Simulation summary

| formula | space group | system | method | result | observed |
|---|---|---|---|---|---|
| SnAlIr2Hf2MgLi | R3m | - | r2SCANh | calculated band gap 2.02 eV | - |
| calcium nitride fluoride | R-3m | - | diffusion Monte Carlo on cohesion (with LDA's fixed nodes) | cohesive energy by diffusion Monte Carlo 4.52 eV per atom | - |
| ZrNb5C5 | C2/m | - | r²SCAN | net magnetic moment 0.00 μB/atom | - |
| Sn2La2O5 | Pnma | - | r2SCAN+rVV10 | volume 17.2 Å³/atom | - |
| kalsilite-type FeKSiO4 | - | start: r²SCAN | spin-polarised G0W0@r2SCAN | margin from the conduction edge up to the lowest empty d level by G0W0 from r2SCAN 0.00 eV | - |
| PbRuLa3 | Cmcm | - | r²SCAN | net magnetic moment 0.11 μB/atom | - |
| Ni2CoV3Si3 | Amm2 | - | GGA-PBEsol | bulk modulus 215 GPa | - |
| Zn5O4 | I-4 | - | r2SCAN+rVV10 | density 6.22 g/cm³; energy above competing phases 64 meV/atom; cohesive energy 3.62 eV/atom | - |
| NiTi2Ge2 | P-4m2 | - | r²SCAN | volume 15.5 Å³/atom | - |
| Ta4Hf8C7N4 | P3m1 | - | r²SCAN | density 13.62 g/cm³; energy above competing phases 38 meV/atom; cohesive energy 8.02 eV/atom; states at Fermi level 0.24 per eV per atom | - |
| NiCrGd2Si4 | Pmmn | double counting: fixed, bands: r2scan, kelvin: 600 | r2SCAN+DMFT at 600 K with a fixed double counting | magnetic ions' share of the states at the poorer edge of the gap by DMFT, taken as 0 if there is no gap or a wide band sets it 0.00 % | - |
| hexagonal WSi2 | P6222 | - | r²SCAN | formation energy -0.24 eV/atom | WSi2 (I4/mmm): formation enthalpy -22.2 kcal/mol (298 K) |